First-principles data

Heusler ScPd2Sn in Fm-3m by hybrid DFT (HSE06) (remark: doubtful: it includes the strain energy of another functional's geometry) => formation energy per atom -1.08 eV atom⁻¹
ZrNbSiC in P-6m2 by DFT (PBEsol) => formation energy per atom -0.75 eV atom⁻¹